{"formula": "asymmetric Σ17 61.9° (1 -5 5)/(-7 -1 1) GB in fluorite-type CoSi2 with interstitial O", "case": "site ranked 55 of 77 from the most stable by a learned potential, 0.99 solute atoms per nm²", "xc": "RPBE", "remark": "not checked against measurements; may depend on the cell's size", "segregation energy from its most stable site in bulk CoSi2 (negative if bound) [eV]": 0.34}